Q: What does EAM (force field) give for the (010) surface of TaW [Cmm2] (4.6 Å film)?
A: The surface formation energy is 2.24 J m-2.

Task: estimate the MACE-MPA-0+D3(BJ) (machine-learned potential) result for Al₂GaSb₃(112̄0) [P3m1] (4.4 Å film).
Answer: surface formation energy 0.64 J m-2

Task: estimate the PET-OMat-S (machine-learned potential) result for 4H-Ag(0001) [P6₃/mmc] (4.8 Å film).
Answer: surface formation energy 0.70 J m-2
In the lab, Ag (Fm-3m) shows a mean surface energy of 1.12 J/m² (polycrystal).

Task: estimate the r²SCAN result for antifluorite K₂S(111) (4.3 Å film).
Answer: surface formation energy 0.21 J m-2

Task: estimate the MACE-MPA-0 (machine-learned potential) result for TiSiO₄(100) [Pmn2₁] (8.4 Å film).
Answer: surface formation energy 1.29 J m-2

Task: estimate the LDA result for Fe₂KAs₂(101) [I4/mmm] (7.2 Å film) (remark: doubtful: it includes the strain energy of another functional's geometry).
Answer: surface formation energy 1.20 J m-2

Q: What does GGA-PBE give for GeAlAsSe(110) [P4/mmm] (11.0 Å film) (remark: doubtful)?
A: The surface formation energy is 0.21 J m-2.

Task: estimate the GGA-PBEsol result for AuPd(101̄0) [R3̄m] (4.9 Å film).
Answer: surface formation energy 1.58 J m-2